When tBuCOOH adsorbed on amorphous SiO2 with 4.1 F per nm² (coverage 0.69 per nm², intact) is calculated with RPBE-D3//r2SCAN+rVV10 (remark: not checked against measurements; one small patch, and a learned potential made the glass; the surface is metastable, as it has a lower form), the adsorption energy (negative if bound) is -0.51 eV.